DFT results

Q: What does r2SCAN give for Ca2Pd2In3 (space group C2/m)?
A: The density of states within about 0.2 eV of the Fermi level is 0.405 states/eV per atom.